Simulation summary

r²SCAN+rVV10 predicts that Ti7C4O6 (R-3m) has a cell volume per atom of 10.9 A^3/atom.
DFT-r2SCAN gives strontium carbonate (R3m) a net spin moment of 0.00 Bohr magnetons per atom.
DFT-r2SCAN predicts that ScH2(BH4) (Pban) has a ρ of 1.79 g/cc, an energy relative to competing phases of 38 meV atom⁻¹, a cohesion energy of 3.37 eV atom⁻¹ and a DOS at EF of 0.02 per eV per atom.
DFT-r2SCAN predicts that RaBa2ScS4F (I4/mcm) has a formation energy from the elements of -2.56 eV atom⁻¹.
r²SCAN+rVV10 gives sodium triborate (P21) a calculated bandgap energy of 5.57 eV.
r²SCAN+U predicts that K3Co4O8 (P4mm) has a net spin moment of 0.01 Bohr magnetons per atom.
r²SCAN+rVV10 predicts that (PHF2)(HPOF2) (P-1) has a formation energy from the elements of -1.80 eV atom⁻¹.
DFT-PBE predicts that CsLaTe2 (R-3m) has a cell volume per atom of 44.1 A^3/atom.
DFT-r2SCAN gives YMgSn (I4/mmm) a B0 of 62 GPa.
DD-r²SCANH with spin-orbit coupling gives RbCu3O2 (C2/c) a minimum direct energy gap less the fundamental gap with the dielectric-dependent hybrid DD-r²SCANH of 0.00 eV.
DFT-PBE predicts that malayaite (CaSnSiO5) has a ρ of 4.37 g/cc, an energy relative to competing phases of 8 meV atom⁻¹ and a cohesion energy of 5.64 eV atom⁻¹. Measurements on it find a density of 4.3 g/cm³ (malayaite).
r²SCAN+rVV10 gives Cs2NaBr3 (Immm) a net spin moment of 0.00 Bohr magnetons per atom.
r²SCAN+rVV10 gives NaNiSe2 (R-3m) a ρ of 5.17 g/cc, an energy relative to competing phases of 40 meV atom⁻¹, a cohesion energy of 3.52 eV atom⁻¹ and a DOS at EF of 0.35 per eV per atom.
DFT-HSE06 gives lead sesquioxide (R-3) a calculated bandgap energy of 2.65 eV.
r²SCAN+rVV10 gives BiSiS3 (R-3) a net spin moment of 0.00 Bohr magnetons per atom.
DFT-HSE06 gives CsLiHgSe2 (I-4m2) a calculated Eg (direct) of 1.73 eV.